Computed values

[r2SCAN] Mn3Pd12Ga (P4/mmm): log moment slope with log volume = 0.34, hydrostatic bulk modulus = 165 GPa
[r2SCAN] Hf3CoAl3Ge2 (P-62m): log moment slope with log volume = 1.20, hydrostatic bulk modulus = 136 GPa
[r2SCAN] Co5Ni3 (Cmmm): log moment slope with log volume = 0.41, hydrostatic bulk modulus = 224 GPa
[r2SCAN] La5Ni2Sn (I4/mcm): log moment slope with log volume = 3.82, hydrostatic bulk modulus = 47.7 GPa
[r2SCAN] La3Co4Al4 (I-43m): log moment slope with log volume = 4.84, hydrostatic bulk modulus = 65.1 GPa
[r2SCAN] FePt4Ag (P4/mmm): log moment slope with log volume = 0.28, hydrostatic bulk modulus = 212 GPa
[r2SCAN] HfNiRhAl (F-43m): log moment slope with log volume = 1.82, hydrostatic bulk modulus = 186 GPa
[r2SCAN] Sc2Co3Ga (R-3m): log moment slope with log volume = 1.30, hydrostatic bulk modulus = 122 GPa
[r2SCAN] ZrFe4Al8 (I4/mmm): log moment slope with log volume = 1.64, hydrostatic bulk modulus = 129 GPa
[r2SCAN] V12FeGa3 (Pmmm): log moment slope with log volume = 7.83, hydrostatic bulk modulus = 174 GPa
[r2SCAN] FeCu2Al3 (P4/mmm): log moment slope with log volume = 8.33, hydrostatic bulk modulus = 134 GPa
[r2SCAN] Co4Ni (Immm): log moment slope with log volume = 0.52, hydrostatic bulk modulus = 209 GPa
[r2SCAN] Mn2RhCu (Pmm2): log moment slope with log volume = 0.60, hydrostatic bulk modulus = 135 GPa
[r2SCAN] EuC6 (P63/mmc): log moment slope with log volume = 0.27, hydrostatic bulk modulus = 110 GPa
[r2SCAN+rVV10] AgMn2SnSe4 (I-42m): log moment slope with log volume = 0.25, hydrostatic bulk modulus = 50.7 GPa
[r2SCAN] Mn5GaSe8 (F-43m): log moment slope with log volume = 0.42, hydrostatic bulk modulus = 63.9 GPa
[r2SCAN] Ce3AlTiS7 (P63): log moment slope with log volume = 0.06, hydrostatic bulk modulus = 57.2 GPa
[r2SCAN+U] ZnCoO(PO4) (P-1): log moment slope with log volume = 0.15, hydrostatic bulk modulus = 112 GPa
[r2SCAN] GdRh3B (Pm-3m): log moment slope with log volume = 0.49, hydrostatic bulk modulus = 191 GPa
[r2SCAN] Ta2Ru3 (I4/mmm): log moment slope with log volume = 2.07, hydrostatic bulk modulus = 249 GPa
[r2SCAN+U] Mn2ZrTaO8 (Cmmm): log moment slope with log volume = 0.60, hydrostatic bulk modulus = 197 GPa
[r2SCAN] Mn2Co (Imma): log moment slope with log volume = 0.68, hydrostatic bulk modulus = 123 GPa
[r2SCAN+rVV10] Nb2VTe4Se2 (P3m1): log moment slope with log volume = 1.09, hydrostatic bulk modulus = 30.6 GPa
[r2SCAN] Ti5Al2 (C2/m): log moment slope with log volume = 3.66, hydrostatic bulk modulus = 111 GPa
[r2SCAN] Fe5RuAl6 (P2/m): log moment slope with log volume = 2.26, hydrostatic bulk modulus = 142 GPa
[r2SCAN] Sc7C2Sb3 (Cmmm): log moment slope with log volume = 1.14, hydrostatic bulk modulus = 81.4 GPa
[r2SCAN] GdCrB4 (Pbam): log moment slope with log volume = 0.51, hydrostatic bulk modulus = 197 GPa
[r2SCAN+rVV10] La8Sb3As3 (C2): log moment slope with log volume = 13.0, hydrostatic bulk modulus = 58.9 GPa
[r2SCAN] (O2)Zn2F5 (Cmmm): log moment slope with log volume = -0.47, hydrostatic bulk modulus = 86.2 GPa
[r2SCAN+U] MnPtO4 (Cmmm): log moment slope with log volume = 1.11, hydrostatic bulk modulus = 231 GPa
[r2SCAN+rVV10] La6P5 (C2/m): log moment slope with log volume = -0.14, hydrostatic bulk modulus = 62.1 GPa
[r2SCAN] CoRh2Ir8 (C2/m): log moment slope with log volume = 1.54, hydrostatic bulk modulus = 338 GPa